First-principles data

| Formula | Case | Method | Remark | Result |
|---|---|---|---|---|
| C2H6* dissociation to 2 CH3* on the Si/Ti termination of Ti5Si3(0001) | - | optB88-vdW//rev-vdW-DF2 | not checked against measurements; the program warned about an electronic state | reaction energy at infinite separation of the adsorbed species -1.74 eV |
| dissociation of adsorbed SiFCH3 into adsorbed SiCH3 and adsorbed F on the Ru/Si-terminated (110) surface of CsCl-type RuSi | - | optB88-vdW//rev-vdW-DF2 | not checked against measurements | reaction energy at infinite separation of the adsorbed species 0.64 eV |
| reaction MoCp(CO)(NO)* → MoCp(CO)* + NO* on Mo(110) | - | RPBE//rev-vdW-DF2 | this method puts whole depositions too far uphill; close to its periodic image, so may depend on the cell's size | reaction energy at infinite separation of the adsorbed species 0.91 eV |
| breakdown of Al(CH2CHCH2)(C2H5)2 already adsorbed on Al/Ir-terminated IrAl(110) into Al(CH2CHCH2)(C2H5)* and C2H5* | - | RPBE//rev-vdW-DF2 | this method puts whole depositions too far uphill | reaction energy at infinite separation of the adsorbed species -0.47 eV |
| amorphous Al2O3 surface bearing 7.2 OH groups per nm² | reaction O-H* + AlMe2(OiPr) → O-AlMe2* + iPrOH (AlMe2(OiPr) = isopropoxodimethylaluminium) at a full inhibitor layer of aniline (bound by aniline + OH* → C6H6N* + H2O; 4.5 per nm²), less one molecule per cell,, surface cell area 1.11 nm² | r2SCAN+rVV10 | not checked against measurements; one patch of a glass that a learned potential made; the slab has a lower form | reaction energy from the separated reactants to the adsorbed products -0.94 eV; overall reaction energy, separated reactants to separated products 0.14 eV |
| dissociation of adsorbed AlHCl2 into adsorbed AlCl2 and H on Ir(111) | - | rev-vdW-DF2 | this method puts whole depositions too far uphill; a bond is so stretched that an adsorbate may be little more than its pieces | reaction energy at infinite separation of the adsorbed species 0.09 eV |
| reaction Ti(N(CH3)2)(Cp)* → Ti(N(CH3)2)* + (Cp)* on Si/Ti-terminated C54-TiSi2(131) (axes a < b < c) | - | optB88-vdW//rev-vdW-DF2 | this method puts whole depositions too far uphill | reaction energy at infinite separation of the adsorbed species 0.93 eV |
| elementary step *Ti(NH2)Cl2 → *Ti(HCl)(NH)Cl on the N/Ti-terminated (100) surface of TiN | - | optB88-vdW//rev-vdW-DF2 | this method puts whole depositions too far uphill | reaction energy at infinite separation of the adsorbed species 2.49 eV |
| step from cyclo[CCHCHCHCHCH]* and O* (initial state) to cyclo[CCCHCHCHCH]* and OH* (final state) on the Ru(10-15) facet | - | rev-vdW-DF2 | not checked against measurements | reaction energy at infinite separation of the adsorbed species 0.44 eV |
| 2×1 H/Ge(001) surface with one Sn atom dimerized with the first atom | reaction H* + H* → H2(g) (recombinative desorption) at neighbouring atoms of two dimers in one row (Ge-H and Ge-H), 2.56 nm² supercell | HSE06-D3(BJ)//r2SCAN+rVV10 | not checked against measurements | ΔE_rxn (separated products) 1.61 eV; surface reaction energy excluding product desorption 1.50 eV; desorption energy of the gas-phase product 0.10 eV |
| amorphous SiO2 surface bearing 4.1 OH groups per nm² | reaction [C2F3O2]* + Hf(NMe2)4 → NMe2* + [C2F3O2]Hf(NMe2)3 (Hf(NMe2)4 = tetrakis(dimethylamido)hafnium) at a full inhibitor layer of CF3COOH (bound by CF3COOH + OH* → C2O2F3* + H2O; 3.4 per nm²), less one molecule per cell,, surface cell area 1.45 nm² | rev-vdW-DF2//r2SCAN+rVV10 | not checked against measurements; one patch of a glass that a learned potential made; the separated products may be too high; the slab has a lower form | overall reaction energy, separated reactants to separated products -0.83 eV |
| H atom transfer from adsorbed AlH(CH3)Cl to the Al-terminated θ-CuAl2(001) surface, leaving Al(CH3)Cl* | - | optB88-vdW//rev-vdW-DF2 | this method puts whole depositions too far uphill | reaction energy at infinite separation of the adsorbed species 0.15 eV |
| the reaction CH3CHCH* → CH3CCH* + H* on Si-terminated CoSi2(111) | - | rev-vdW-DF2 | not checked against measurements | reaction energy at infinite separation of the adsorbed species -0.08 eV |
| the reaction SiHF2* → SiHF* + F* on Ni/Si-terminated NiSi(010) (axes b < a < c) | - | optB88-vdW//rev-vdW-DF2 | not checked against measurements | reaction energy at infinite separation of the adsorbed species -0.47 eV |
| cyclo[CH2CH2CH2CH2CH2CH2]* ⟶ cyclo[CH2CH2CH2CH2CH2CH]* + H* on Mo5Si3(110) with Si termination | - | optB88-vdW//rev-vdW-DF2 | not checked against measurements | reaction energy at infinite separation of the adsorbed species -0.10 eV |
| Al(N(CH3)2)2(acac)* dissociation into Al(N(CH3)2)2* and acac* on Al/Rh-terminated RhAl(110) | acac: acetylacetonate | optB88-vdW//rev-vdW-DF2 | this method puts whole depositions too far uphill | reaction energy at infinite separation of the adsorbed species 0.41 eV |
| PtF2_ads + H_ads → PtF_ads + HF_ads over PtSi(011) with Si termination (cell axes b < a < c) | - | RPBE//rev-vdW-DF2 | this method puts whole depositions too far uphill | reaction energy at infinite separation of the adsorbed species -0.54 eV |
| the reaction Ta(NH)F5* → Ta(HF)NF4* on N-terminated ε-TaN(10-11) | - | RPBE//rev-vdW-DF2 | this method puts whole depositions too far uphill | reaction energy at infinite separation of the adsorbed species 1.02 eV |
| amorphous HfO2 surface bearing 6.7 OH groups per nm² | reaction Hhfac → hfac* + H* (by O-H scission; Hhfac = hexafluoroacetylacetone (enol)), surface cell area 1.19 nm² | ωB97M-V//r2SCAN+rVV10 | not checked against measurements; one patch of a glass that a learned potential made | reaction energy from the separated reactants to the adsorbed products -1.82 eV |
| amorphous Si3N4 surface with 4.3 NH2 nm⁻² and 4.3 NH nm⁻² | reaction [C2H3O2]* + MoF6 → F* + [C2H3O2]MoF5 at a full inhibitor layer of acetic acid (bound by AcOH + NH2* → C2H3O2* + NH3; 4.3 per nm²), less one molecule per cell,, surface cell area 1.16 nm² | r2SCAN+rVV10 | not checked against measurements; its edge-sharing tetrahedra may be unusually reactive; one patch of a glass that a learned potential made; the by-product is still bonded; the slab has a lower form | reaction energy from separated reactants to an intermediate with the byproduct still bound 0.18 eV |
| hydrogenated amorphous silicon carbide (SiC:H) with 42% H (modelled as Si40C44H60) | reaction Si-CH3 + H2 → Si-H + CH4 of one molecule with one Si-CH3 bond, at one 1.88 Å bond picked for a low transition state and for a low product, with the attacked Si bonded to 2 C and 2 Si, and the leaving C to 3 H and 1 Si at angles of 108°, 109° and 114° to the bond | PBE0-D3(BJ) on r2SCAN+rVV10 geometries | the same calculation in r2SCAN+rVV10 missed its lab check on reaction energies; the glass is a bond-switching model | reaction energy (relative to the gas-phase molecule and pristine glass, by-product in the gas phase, negative if exothermic) -0.47 eV |
| Si(110), with one H on each top Si atom | etch step (*Si)(*SiH)2SiH + Cl2(g) → (*Si)(*SiH)2SiCl + HCl(g) (Cl2 replacing H), 1.25 nm² cell | RPBE//r2SCAN+rVV10 | not checked against measurements | overall reaction energy (isolated reactants to isolated products) -2.36 eV |
| reaction Ni(EtCp)2* + H* → Ni(EtCp)* + EtCpH* on Ni-terminated δ-Ni2Si(100) (axes b < a < c) | EtCpH: 1-ethylcyclopentadiene | rev-vdW-DF2 | this method puts whole depositions too far uphill | reaction energy at infinite separation of the adsorbed species -2.79 eV |
| CaMgSi2O6 (amorphous) | reaction Si-O + H2O → Si-OH + H-O of one molecule with one Si-O bond, single reaction site picked for a low TS: breaking bond 1.7 Å, first shell of attacked Si 5 O, first shell of leaving O 2 Si, angle at leaving atom 126° | r2SCAN on r2SCAN+rVV10 geometries | the same calculation in r2SCAN+rVV10 missed its lab check on reaction energies; a learned potential made the glass; other bonds change too; the search is unsure in glasses with a metal | ΔrE relative to the infinitely separated molecule and glass, negative if exoergic -0.65 eV |